ωB97M-V//r2SCAN+rVV10 predicts that the etch step (*O)2SiF2 + CF3(g) → (*O)SiF2(CF3) + *O• (CF3• breaking the Si-O back bond, from the Si side) on low-temperature quartz SiO2(0001) with 9.7 F per nm² (surface unit cell of 1.44 nm²) (remark: r2SCAN+rVV10 missed its lab check on barriers; semilocal DFT tends to lower or remove radicals' barriers) has a ΔE‡ relative to the adsorbed state of 2.82 eV, a saddle-point energy relative to the separated reactants of 2.66 eV, a reverse reaction barrier of 0.25 eV and an overall barrier (largest rise from any state to a later one) of 2.82 eV.